Formula; Symmetry; Case; Method; Theoretical bandgap energy [eV]
monoclinic Cu2HgSnSTe3; Cm; under 3 GPa; r2SCAN; 0.00